low-density non-crystalline InGaZnO4 (mass density 5.24 g/cm³), Zn atom (bonded to 4 O; to 3 O without the defect; 2.45 Å from the defect) at interstitial H (charge -1; as a hydroxyl; nearest metals Zn at 2.5 Å, In at 2.5 Å, In at 2.6 Å, Zn at 2.6 Å and In at 3.6 Å) by HSE06 on r²SCAN geometries (remark: such values missed their lab check; a learned potential made the glass; metals trap two of the electrons, and in HSE06 such forms are almost never as stable as charge +1; includes a lasting rearrangement of the glass) => nuclear quadrupole coupling constant C_Q of ⁶⁷Zn -12.9 MHz
α-cristobalite SiO2(101) with a single-silanol density of 4.9 nm⁻², band of the Si-O stretch of O bonded to Hf and Si (mixed with the Hf-O stretch of O bonded to Hf and Si; one mode per cell) at the reacting site before the step Hf-O-H* + SiH3(NiPr2) → Hf-O-SiH3* + HNiPr2 (earlier: HfCl4 binds at O-H and loses Cl as HCl, then H2O replaces the grafted group's Cl with OH, releasing HCl (three times)), in-plane cell area of 1.6 nm² by r²SCAN+rVV10 (remark: not checked against measurements) => IR intensity per cell from the dynamic dipole normal to the surface 370 km/mol
chlorine-covered silicon (110) surface, reaction H2(g) + Cl* → H* + HCl(g) (exchange with a surface group; the two bonds swap partners) at a surface Si atom, A = 1.25 nm² per surface cell by r²SCAN+rVV10 (remark: includes the strain of a crowded layer) => r(H-Si), bond formed, in the product geometry 1.48 Å